DFT results

Within rev-vdW-DF2, solid Cd(C11H22N2PSSe)2 (C11H22N2PSSe has SMILES CC(C)P(=S)(N=C([Se-])N1CCCC1)C(C)C) (ordered model of a disordered molecular solid, P-1 symmetry, primitive-cell Z = 2) is found to have a mean Cd-S bond length of 2.571 Å, a mean Cd-Se bond length of 2.645 Å, a shortest intermolecular H-H contact of 2.15 Å, a shortest intermolecular S-H contact of 2.84 Å, a shortest intermolecular C-H contact of 2.77 Å and a shortest intermolecular Cd-C contact of 4.01 Å.